Simulation summary

Ti8N5 (space group P-4m2), neutral titanium-site vacancy (site 3 of 4), 26-atom simulation cell by r²SCAN => density of electronic states g(E) within roughly 0.4 eV on either side of the Fermi level 0.560 states/eV per atom
ZrGeO4 (space group I41/a), neutral Zr vacancy, 24-atom cell by PBEsol => average displacement of first-nearest-neighbor atoms away from the defect site 0.206 Å, maximum change in position of a host atom 0.484 Å
Ge7Si3 (space group R3m), aluminum dopant on a silicon site (site 2 of 3), substitution level 1/12 by PBE => lattice parameter a 4.015 Å, unit-cell parameter c 49.30 Å, ⟨d_NN⟩ (dopant site, 4-fold coordination) 2.477 Å, volumetric strain based on volume per atom 0.566 %
Na3As-type Na3P, (0001) surface, t_film = 17.7 Å by PBE+D3(BJ) (remark: doubtful: it includes the strain energy of another functional's geometry) => γ_surf 0.52 J m-2
PtPdAu2 (space group P2/m), neutral Pt-on-Au antisite (next to 6 Au, 4 Pd and 2 Pt), 32-atom cell by PBE (remark: doubtful) => density of electronic states g(E) within roughly 0.4 eV on either side of the Fermi level 0.756 states/eV per atom
In2TeSe (space group R3m), freestanding sheet, 3-layer by PBE+D3(BJ) => average nearest-neighbor distance 2.747 Å, vertical distance between the top and bottom atoms 22.45 Å, mean spacing of neighbouring layers 8.491 Å
RuTe2 (space group Pa-3), (001) surface, t_film = 9.7 Å by PBE => electron affinity χ 4.31 eV
W2S3Se (space group P3m1), +1% biaxial strain in the (0001) plane by LDA => calculated largest gap near E_F 0.764 eV, calculated energy separation between the highest filled and lowest empty states 0.764 eV
Bi2Sb2S3Te3 (space group Cm) by r²SCAN (remark: doubtful: the gap is so narrow that the bands may be inverted) => reciprocal of the direction-averaged inverse hole effective mass 0.158 mₑ
2H-SnS2, freestanding sheet, 2-layer by PBE+D3(BJ) => cleavage energy 0.34 J m-2
HfZrO4 (space group Pc), (010) surface, t_film = 15.0 Å by LDA => γ_surf 2.17 J m-2
CdBe4S3Se2 (space group R3m), (11-20) surface, t_film = 3.6 Å by PET-OMAD-S (machine-learned potential) => γ_surf 0.36 J m-2